Within GGA-PBEsol, the (111) facet of SnTiRh2 in I4/mmm is found to have a surface energy per unit area of 1.94 J/m2.

Within r2SCAN+rVV10, Bi2CrO4(SeO4)2 in C2/c is found to have a crystal density of 5.39 g cm⁻³, an energy relative to competing phases of 35 meV/atom and a cohesive energy per atom of 4.02 eV/atom.